Simulation summary

Formula, System, Theory, Remark, "Core-level Ga 2p3/2 binding energy (from the vacuum level of the adsorbate-free surface, calibrated to one measured line) [eV]"
bare (010)-oriented β-Ga2O3 surface, "surface Ga atom (bonded to 4 O; 0.7 Å below the adsorbate-free surface's top heavy atom) beside reacted H2S (split into SH (on Ga) and H (on O)), surface coverage 0.73 nm⁻²", r²SCAN ΔSCF on r²SCAN+rVV10 geometries, "its lab check passed, but had no case like this; the surface is metastable, as it has a lower form; its calibration, in a metal, may not carry over; other products may be lower", 1124.09